{"compound": "In₄Sn₃", "space_group": "R3̄m", "method": "DFT-r2SCAN", "electrons per atom (filled shells, In 5s)": 1.3, "band centre from the Fermi level (filled shells, In 5s) [eV]": -4.93, "electrons per atom (filled shells, In 5p)": 1.7, "band centre from the Fermi level (filled shells, In 5p) [eV]": -3.29, "electrons per atom (filled shells, Sn 5s)": 1.4, "band centre from the Fermi level (filled shells, Sn 5s) [eV]": -7.04}